Computed values

Compound	Space group	System	Method	Remark	Result
ZnPdPt₂O₆	Cmmm, orthorhombic	electron transport	HSE06 + SOC	-	thermopower at room temperature for a doping level of 1e+18 cm⁻³ -648 uV/K; thermopower at room temperature for a doping level of 1e+19 cm⁻³ -450 uV/K; thermopower at room temperature for a doping level of 1e+20 cm⁻³ -258 uV/K; thermopower at room temperature for a doping level of 1e+21 cm⁻³ -113 uV/K
Ti₂Pd₃Au	P4mm, tetragonal	gold-197 Mössbauer spectra	r2SCAN meta-GGA	-	Mössbauer quadrupole splitting of gold -2.01 mm/s; zz component of the Au electric-field-gradient tensor in its principal axis system -18.9 ×10²¹ V/m²; EFG asymmetry parameter η at the Au site 0.00
Ba₈AuO₂	C2/m, monoclinic	-	r2SCAN+rVV10	-	zz component of the Au electric-field-gradient tensor in its principal axis system 22.1 ×10²¹ V/m²; EFG asymmetry parameter η at the Au site 0.05; magnitude of C_Q(Au) 292 MHz; highest ν_NQR(Au) 146 MHz
PdPtAuAl	P4mm, tetragonal	gold-197 Mössbauer spectra	r2SCAN meta-GGA	-	Mössbauer quadrupole splitting of gold 0.09 mm/s; zz component of the Au electric-field-gradient tensor in its principal axis system 0.87 ×10²¹ V/m²; EFG asymmetry parameter η at the Au site 0.00
8H-SiC	P63mc	neutral C vacancy, site 2b at 1/3 2/3 0.22, C-rich	r2SCAN meta-GGA	-	change in total magnetic moment 0.0 μ_B
Y₂Mo₃O₁₂	Pba2, orthorhombic	at 300 K	r2SCAN meta-GGA	-	lattice contribution to the thermal conductivity along a within one grain of size 100 nm 1.0 W/m·K; b-axis κ_ph within one 100 nm crystallite 1.1 W/m·K; phonon thermal conductivity in the c direction inside one 100 nm grain 0.96 W/m·K
Cr₂PtN	Pmmn, orthorhombic	-	r2SCAN + SOC	-	anisotropy constant K 4.95 MJ/m³; magnetic anisotropy ΔE 0.72 meV per magnetic atom
amorphous W₅₆B₂₆Mg₁₈	-	-	r2SCAN meta-GGA	a learned potential made the glass; the density missed its lab check	mean coordination by solid-angle shells 11.673; mean bond length by solid-angle shells 2.716 Å
Cu₇Ag	I4/mmm, tetragonal	-	r2SCAN meta-GGA	-	bandwidth of hyperbolic dispersion 0.00 eV
Zr4PtAu	P4/mcc	-	r2SCAN meta-GGA	-	shear elastic modulus 21.4 GPa; elastic modulus (E) 60.8 GPa; universal anisotropy index (5G_V/G_R + K_V/K_R − 6) 7.9
monoclinic ZrO2	P21/c	C on Zr's site, in the growth that favours it most	r2SCAN with HSE06 band edges	further charges may be stable	defect formation energy E^f for a mid-gap Fermi level 1.92 eV
CuInMo₂O₈	C2/c, monoclinic	-	GW (G0W0@r2SCAN)	-	theoretical band gap E_g 0.71 eV
Cr₂RhC	R3m, rhombohedral	-	r2SCAN + SOC	-	anisotropy constant K 0.28 MJ/m³; magnetic anisotropy ΔE 0.038 meV per magnetic atom
TlV₄O₁₀	P1̄, triclinic	-	r2SCAN+U	-	total spin magnetization with SOC 1.00 μB per formula unit
Nb₃Ga₂ deposited on InGaAs₂(001)	-	-	r2SCAN with HSE06 band edges	this method failed its lab check	φ_Bn -0.01 eV; φ_Bp 0.53 eV
SrCuSbTe3	P21/m	holes	HSE06 + SOC	-	peak τ-scaled power factor σS²/τ at 900 K 22 ×10¹⁰ W/(m K² s)
InN	-	at 600 K	r2SCAN meta-GGA	-	ω at 50% κ_ph accumulation 95 cm⁻¹; ω at 90% κ_ph accumulation 166 cm⁻¹
NbNiTe₅	Cmcm, orthorhombic	-	r2SCAN + SOC	The undoped crystal's own electrons and holes change the coefficient by 10 μV/K or more up to 10²¹ per cm³ at 300 K, up to 10²¹ at 600 K and up to 10²¹ at 900 K, and the second set's often at heavier doping and lower temperature too. Those values, of which some even have their sign reversed, hang on the overlap, and on giving electrons and holes the same relaxation time. r2SCAN can close a real gap. HSE06 gives these bands no gap	thermoelectric power of the undoped crystal at room temperature -1 uV/K; thermoelectric power of the undoped crystal at 600 K -1 uV/K; thermoelectric power of the undoped crystal at 900 K -3 uV/K
LiMn₃(HSeO₃)₆(SeO₃)₂	R3̄, rhombohedral	at 300 K	r2SCAN+U	-	LTC along the c-axis 1.3 W/m·K
Y₃Fe₂Ge₃	Cmcm, orthorhombic	-	r2SCAN + SOC	-	anisotropy constant K 0.094 MJ/m³; magnetic anisotropy ΔE 0.046 meV per magnetic atom
Mn₂FeIr	I4̄m2, tetragonal	-	r2SCAN + SOC	-	m_L(Ir) with spins along the c direction 0.024 μ_B; m_orb(Ir) for M ∥ a 0.056 μ_B
HIO₃	P2₁2₁2₁, orthorhombic	-	r2SCAN+rVV10	-	one-dimensional rms displacement of H atoms at 0 K 0.136 Å; one-dimensional rms displacement of I atoms at 0 K 0.036 Å; one-dimensional rms displacement of O atoms at 0 K 0.065 Å
Hf₂NiPt₉	P4/mmm, tetragonal	-	r2SCAN meta-GGA	-	magnitude of C_Q(Ni) 5.88 MHz; highest ν_NQR(Ni) 3.19 MHz
V₄CrFe	C2/m, monoclinic	-	r2SCAN + SOC	-	anisotropy constant K 0.0033 MJ/m³; magnetic anisotropy ΔE 0.0003 meV per magnetic atom